Calculated properties

1. AlZn₆AgBa₂ in C2/m, no. 12: r2SCAN unscreened plasma energy of free electrons 3.19 eV, least unscreened plasma energy over polarisations 2.47 eV, lowest plasmon 10.22 eV, plasmonic quality −ε1/ε2 at 633 nm 0.78, sunlight absorbed by an opaque piece 35 %, daylight through a 10 nm film 29 %
2. Sn₂In₂Ba in I4/mmm, no. 139: r2SCAN unscreened plasma energy of free electrons 3.95 eV, least unscreened plasma energy over polarisations 2.24 eV, lowest plasmon 10.81 eV, plasmonic quality −ε1/ε2 at 633 nm 0.04, sunlight absorbed by an opaque piece 35 %, daylight through a 10 nm film 19 %
3. 1T-TiLiS₂ in P-3m1, no. 164: r2SCAN unscreened plasma energy of free electrons 2.31 eV, least unscreened plasma energy over polarisations 1.14 eV, lowest plasmon 1.50 eV, width of clear window above plasmon 0.64 eV, sunlight absorbed by an opaque piece 68 %, daylight through a 10 nm film 72 %
4. LaPtAl3 in Pnma: r2SCAN unscreened plasma energy of free electrons 3.31 eV, least unscreened plasma energy over polarisations 2.29 eV, lowest plasmon 14.49 eV, sunlight absorbed by an opaque piece 45 %, daylight through a 10 nm film 23 %, width of hyperbolic range 0.00 eV
5. BaNiSb2 in Fmm2: r2SCAN+rVV10 unscreened plasma energy of free electrons 3.35 eV, least unscreened plasma energy over polarisations 1.04 eV, lowest plasmon 12.01 eV, plasmonic quality −ε1/ε2 at 633 nm 0.26, sunlight absorbed by an opaque piece 50 %, daylight through a 10 nm film 41 %
6. GaPd₃La in Imma, no. 74: r2SCAN unscreened plasma energy of free electrons 3.65 eV, least unscreened plasma energy over polarisations 2.95 eV, lowest plasmon 10.19 eV, plasmonic quality −ε1/ε2 at 633 nm 0.07, sunlight absorbed by an opaque piece 41 %, daylight through a 10 nm film 26 %
7. Ga₅Au₂Mg₄ in P2/m, no. 10: r2SCAN unscreened plasma energy of free electrons 6.42 eV, least unscreened plasma energy over polarisations 5.50 eV, lowest plasmon 11.81 eV, plasmonic quality −ε1/ε2 at 633 nm 1.2, sunlight absorbed by an opaque piece 19 %, daylight through a 10 nm film 17 %
8. Ru₂SrGe₃ in Cmcm, no. 63: r2SCAN unscreened plasma energy of free electrons 3.76 eV, least unscreened plasma energy over polarisations 3.57 eV, lowest plasmon 16.84 eV, plasmonic quality −ε1/ε2 at 633 nm 0.16, sunlight absorbed by an opaque piece 45 %, daylight through a 10 nm film 36 %
9. Ga₉Hf₂Sc in P4/mmm, no. 123: r2SCAN unscreened plasma energy of free electrons 6.59 eV, lowest plasmon 15.07 eV, plasmonic quality −ε1/ε2 at 633 nm 0.22, sunlight absorbed by an opaque piece 29 %, daylight through a 10 nm film 18 %, width of hyperbolic range 0.00 eV
10. La4Pt3Ga16 in P4/mmm: r2SCAN unscreened plasma energy of free electrons 3.12 eV, least unscreened plasma energy over polarisations 1.97 eV, lowest plasmon 13.83 eV, plasmonic quality −ε1/ε2 at 633 nm 0.07, sunlight absorbed by an opaque piece 39 %, daylight through a 10 nm film 16 %
11. Nb3Al2C in P4132: r2SCAN unscreened plasma energy of free electrons 2.10 eV, lowest plasmon 19.12 eV, sunlight absorbed by an opaque piece 44 %, daylight through a 10 nm film 20 %, mean interband ε2 from 800 to 2500 nm 36
12. CaPd4Ge2 in P42/mnm: r2SCAN unscreened plasma energy of free electrons 4.45 eV, least unscreened plasma energy over polarisations 4.05 eV, lowest plasmon 12.55 eV, plasmonic quality −ε1/ε2 at 633 nm 0.68, sunlight absorbed by an opaque piece 36 %, daylight through a 10 nm film 30 %